Calculated properties

We ran r²SCAN on La2Ac2AlN3 (I4mm) and found that its shear modulus is 49 GPa and its Young's modulus is 122 GPa. We ran r²SCAN on La2Al4O9 (Pbam) and found that its magnetic moment per atom is 0.00 μ_B/atom. When YCuOTe (P4/nmm) is calculated with r²SCAN, the formation energy is -2.02 eV atom⁻¹. We ran HSE06+D3 on LiCuZnGeS4 (I-4) and found that its computed energy band gap is 2.61 eV. We ran r2SCAN+rVV10 on CsAl2Hf4N3 (P-3) and found that its average volume per atom is 24.1 Å^3/atom. We ran RPBE on the (010) surface of Ta7N9 (C2/m) (slab: large) and found that its adsorption energy of atomic hydrogen at the GGA-RPBE level is -0.23 eV. When interstitial H in Y3ZnPO3F2 (R-3m) is calculated with r2SCAN, against HSE06's band edges, the EC − ED is 2.13 eV, the acceptor charge transition level referenced to the VBM is 0.13 eV, the depth of the defect's deepest level from the nearer band edge is 0.13 eV and the H⁺ interstitial formation energy at the valence band edge is 1.46 eV. We ran r²SCAN on Yb6Cu22Al (Fm-3m) and found that its magnetic moment per atom is 0.00 μ_B/atom. When KSrSiTe3 (Cmce) is calculated with r²SCAN, the magnetic moment per atom is 0.00 μ_B/atom. We ran HSE06 on CsRbIn2F6 (Pc) and found that its computed Eg (direct) is 4.77 eV and its computed band gap with SOC is 4.70 eV. When CaAgMg2GaTe5 (C2221) is calculated with HSE06, the computed Eg (direct) is 2.11 eV and the computed band gap with SOC is 1.89 eV. When the (10-11) surface of CaAl3 (P63/mmc) is calculated with r²SCAN, the surface energy per unit area is 0.91 J m-2. We ran r²SCAN on Fe2RhAl2(105) (I4/mmm) and found that its surface energy per unit area is 2.12 J m-2. When BeHgGe2As4 (I-4) is calculated with G0W0 from r2SCAN (with r2SCAN's spin-orbit coupling added), the computed spin-orbit-corrected G0W0 minimum direct gap is 0.79 eV and the computed Eg,dir − Eg (G0W0+SOC) is 0.00 eV. We ran the study of adsorption in HSE06+D4 (starting from r2SCAN's structures) on the (01-12) surface of NiZrW3O12 (R-3) (slab: large) and found that its energy of adsorption of OH from the D4-corrected HSE06 hybrid functional is 1.49 eV. When Sc3TlSb2Te2 (R-3m) is calculated with r²SCAN, the computed energy band gap is 0.00 eV.